Crystal; Symmetry; Method; I–F nearest-neighbor distance [Å]; K–F nearest-neighbor distance [Å]
F5IK2; P-1; DFT (r2SCAN); 2.03; 2.55